With HSE06-D3//r2SCAN+rVV10, we obtain for MeOH adsorbed on bare amorphous HfO2 (coverage 0.84 per nm², reacted: split into CH3O (on Hf) and H (on O), 1 O-H bond opened) (remark: not checked against measurements; one small patch, and a learned potential made the glass; other products may be lower) a reactive adsorption energy relative to the gas-phase molecule (negative = exothermic) of -2.30 eV.
Calculations on N2O adsorbed on the bare (111) facet of Al (coverage 0.91 per nm², reacted: split into N2 (unbound) and O (on Al), 1 N-O bond opened) with rev-vdW-DF2 (remark: the same calculation in r2SCAN+rVV10 missed its lab check; other products may be lower) yield a reactive adsorption energy relative to the gas-phase molecule (negative = exothermic) of -4.92 eV.
With rev-vdW-DF2, we obtain for WCl5 adsorbed on the bare (110) facet of Ta (coverage 0.81 per nm², reacted: split into WCl (on Ta) and 4 × Cl (on Ta), 4 W-Cl bonds opened) (remark: the same calculation in r2SCAN+rVV10 missed its lab check; other products may be lower) a reactive adsorption energy relative to the gas-phase molecule (negative = exothermic) of -9.11 eV.
With rev-vdW-DF2//r2SCAN+rVV10, we obtain for acetylacetone (enol) adsorbed on hydroxylated monoclinic ZrO2(001), with 7.5 bridging OH per nm² (coverage 0.93 per nm², reacted: split into C5H7O2 (on Zr) and H (on O), 1 O-H bond opened) (remark: not checked against measurements; other products may be lower) a reactive adsorption energy relative to the gas-phase molecule (negative = exothermic) of -1.06 eV.
Calculations on W(NtBu)2(NMe2)2 adsorbed on bare rutile TiO2(110) (coverage 0.65 per nm², reacted: split into WC10H24N3 (on O and Ti) and C2H6N (on Ti), 1 W-N bond opened) with ωB97M-V//r2SCAN+rVV10 (remark: not checked against measurements; depends on the slab's thickness; other products may be lower) yield a reactive adsorption energy relative to the gas-phase molecule (negative = exothermic) of -3.01 eV.
Calculations on GaMe3 adsorbed on β-Si3N4(0001) with 6.0 Cl and 6.0 NH per nm² (coverage 0.67 per nm², reacted: split into GaC2H6Cl (with Cl from the surface, unbound) and CH3 (on Si), 1 Ga-C bond opened) with r2SCAN+rVV10 (remark: not checked against measurements; other products may be lower) yield a reactive adsorption energy relative to the gas-phase molecule (negative = exothermic) of -1.01 eV.
Calculations on SiMe3(NMe2) adsorbed on bare amorphous Al2O3 (coverage 0.90 per nm², reacted: split into SiC4H12N (on Al and O) and CH3 (on Al), 1 Si-C bond opened) with rev-vdW-DF2//r2SCAN+rVV10 (remark: not checked against measurements; one small patch, and a learned potential made the glass; other products may be lower) yield a reactive adsorption energy relative to the gas-phase molecule (negative = exothermic) of -2.30 eV.
Calculations on acetic acid adsorbed on fluorinated bixbyite Y2O3(111), with 9.3 F per nm² (coverage 0.52 per nm², reacted: split into C2H3O2 (on Y) and H (on O), 1 O-H bond opened) with HSE06-D3//r2SCAN+rVV10 (remark: not checked against measurements; one of several forms of this termination; other products may be lower) yield a reactive adsorption energy relative to the gas-phase molecule (negative = exothermic) of -1.65 eV.
With r2SCAN+rVV10, we obtain for NO adsorption on Ge(100)-2×1 with a single H on each atom of every dimer (coverage 0.78 per nm², reacted: its N on 2 Ge, inserted into a surface bond, and in the surface 1 Ge-Ge bond opened) (remark: not checked against measurements; other products may be lower) a reactive adsorption energy relative to the gas-phase molecule (negative = exothermic) of -0.70 eV.
With rev-vdW-DF2//r2SCAN+rVV10, we obtain for O3 adsorbed on bare zinc-blende ZnS(110) (coverage 0.82 per nm², reacted: split into 3 × O (on S and Zn), 2 O-O bonds opened) (remark: the same calculation in r2SCAN+rVV10 missed its lab check; other products may be lower) a reactive adsorption energy relative to the gas-phase molecule (negative = exothermic) of -6.17 eV.
With vdW-DF2, we obtain for HBr adsorbed on the clean ZrN(100) surface (coverage 0.73 per nm², reacted: split into Br (on Zr) and H (on Zr), 1 Br-H bond opened) (remark: the same calculation in r2SCAN+rVV10 missed its lab check) a reactive adsorption energy relative to the gas-phase molecule (negative = exothermic) of -2.91 eV.
With RPBE, we obtain for F2 adsorbed on the bare (100) facet of Cu (coverage 0.99 per nm², reacted: split into 2 × F (on Cu), 1 F-F bond opened) (remark: the same calculation in r2SCAN+rVV10 missed its lab check) a reactive adsorption energy relative to the gas-phase molecule (negative = exothermic) of -5.60 eV.
With rev-vdW-DF2//r2SCAN+rVV10, we obtain for SiMe3(NMe2) adsorbed on α-quartz SiO2(10-10) with 7.6 vicinal silanols per nm² (coverage 0.76 per nm², reacted: SiC5H16N (with H from the surface, unbound)) (remark: the same calculation in r2SCAN+rVV10 missed its lab check; other products may be lower) a reactive adsorption energy relative to the gas-phase molecule (negative = exothermic) of -0.97 eV.
Calculations on C2H4 adsorption on Si(100)-2×1 with a single F on each atom of every dimer (coverage 0.85 per nm², reacted: 2 of its C on 1 Si, inserted into a surface bond, and in the surface 1 Si-Si bond opened) with r2SCAN+rVV10 (remark: not checked against measurements; other products may be lower) yield a reactive adsorption energy relative to the gas-phase molecule (negative = exothermic) of -1.87 eV.
With rev-vdW-DF2//r2SCAN+rVV10, we obtain for NF3 adsorbed on the clean InP(110) surface (coverage 0.68 per nm², reacted: split into N (on In and P), 2 × F (on P) and F (on In), 3 F-N bonds opened) (remark: the same calculation in r2SCAN+rVV10 missed its lab check; other products may be lower) a reactive adsorption energy relative to the gas-phase molecule (negative = exothermic) of -7.82 eV.
Calculations on H2 adsorbed on bare Pd(111) (coverage 0.95 per nm², reacted: split into 2 × H (on Pd), 1 H-H bond opened) with vdW-DF2 (remark: the same calculation in r2SCAN+rVV10 missed its lab check; other products may be lower) yield a reactive adsorption energy relative to the gas-phase molecule (negative = exothermic) of -0.54 eV.
Calculations on WF6 adsorbed on AlN(10-10) with one OH on each top Al and one H on each top N (coverage 1.08 per nm², reacted: WOF6 (with O from the surface, on Al)) with ωB97M-V//r2SCAN+rVV10 (remark: not checked against measurements; the surface is metastable, as it has a lower form; other products may be lower) yield a reactive adsorption energy relative to the gas-phase molecule (negative = exothermic) of -1.53 eV.
With ωB97M-V//r2SCAN+rVV10, we obtain for Hf(NEtMe)4 adsorbed on hydroxylated β-Ga2O3(010), with 5.8 terminal OH and 5.8 bridging OH per nm² (coverage 0.49 per nm², reacted: HfC12H34N4 (with H2 from the surface, on O)) (remark: not checked against measurements; other products may be lower) a reactive adsorption energy relative to the gas-phase molecule (negative = exothermic) of -3.29 eV.
Calculations on XeF2 adsorbed on the clean GaN(10-10) surface (coverage 1.01 per nm², reacted: split into Xe (unbound) and 2 × F (on Ga), 2 Xe-F bonds opened) with RPBE-D3//r2SCAN+rVV10 (remark: not checked against measurements; other products may be lower) yield a reactive adsorption energy relative to the gas-phase molecule (negative = exothermic) of -4.49 eV.
With RPBE-D3//r2SCAN+rVV10, we obtain for HCOOH on wurtzite ZnO(0001) hydroxylated with 5.6 bridging OH per square nanometre (coverage 0.92 per nm², reacted: split into OH (on Zn) and CHO (on O and Zn), 1 C-O bond opened) (remark: not checked against measurements; the slab has an unscreened polarization field; other products may be lower) a reactive adsorption energy relative to the gas-phase molecule (negative = exothermic) of -1.89 eV.
With vdW-DF2, we obtain for O2 adsorbed on the bare (110) facet of Nb (coverage 0.81 per nm², reacted: split into 2 × O (on Nb), 1 O-O bond opened) (remark: the same calculation in r2SCAN+rVV10 missed its lab check) a reactive adsorption energy relative to the gas-phase molecule (negative = exothermic) of -9.80 eV.
With vdW-DF2, we obtain for CF2 adsorbed on the clean TaC(100) surface (coverage 0.78 per nm², reacted: split into CF (on C and Ta) and F (on Ta), 1 C-F bond opened) (remark: the same calculation in r2SCAN+rVV10 missed its lab check; other products may be lower) a reactive adsorption energy relative to the gas-phase molecule (negative = exothermic) of -3.78 eV.
Calculations on MeOH adsorbed on bare diamond(100), with symmetric dimers (2×1) (coverage 0.99 per nm², reacted: split into CH3O (on C) and H (on C), 1 O-H bond opened) with rev-vdW-DF2//r2SCAN+rVV10 (remark: the same calculation in r2SCAN+rVV10 missed its lab check; other products may be lower) yield a reactive adsorption energy relative to the gas-phase molecule (negative = exothermic) of -3.29 eV.
Calculations on TMIn on the bare IrO2(110) surface (coverage 0.83 per nm², reacted: split into InCH3 (on Ir and O), CH3 (on O) and CH3 (on Ir), 2 In-C bonds opened) with vdW-DF2 (remark: the same calculation in r2SCAN+rVV10 missed its lab check; distant slab atoms move, so it may depend on the cell's size; the thin slab distorts) yield a reactive adsorption energy relative to the gas-phase molecule (negative = exothermic) of -4.52 eV.